{"formula": "(11-20) Ca(OH)Cl surface", "sg": "P63mc", "case": "top layer Ca(OH)Cl, then Ca(OH)Cl", "xc": "r2SCAN meta-GGA", "outward relaxation of surface Ca atoms relative to the slab center [Å]": -0.17, "outward relaxation of surface Cl atoms relative to the slab center [Å]": 0.26, "outward relaxation of surface O atoms relative to the slab center [Å]": -0.20, "outward relaxation of surface H atoms relative to the slab center [Å]": 0.07}